{"compound": "Si2H6 adsorbed on Ru(10-15) precovered with 1.8 acac per nm²", "system": "1.69 nm² cell, acac: acetylacetonate", "method": "rev-vdW-DF2", "remark": "an adsorbed state may be short-lived; only a state on top of the layer, and a chemisorbed one may have been missed; it may split as it lands", "maximum Si-H bond length within the adsorbate [Å]": 1.50, "intramolecular Si–Si bond length of the adsorbed species [Å]": 2.35}
{"compound": "SiH3N(CH3)2 adsorbed on Ni/Si-terminated NiSi(111) precovered with 1.9 dmap per nm²", "system": "1.54 nm² cell, dmap: 1-dimethylamino-2-propoxide", "method": "rev-vdW-DF2", "remark": "an adsorbed state may be short-lived; the layer has a lower arrangement that the search missed", "maximum Si-H bond length within the adsorbate [Å]": 1.69}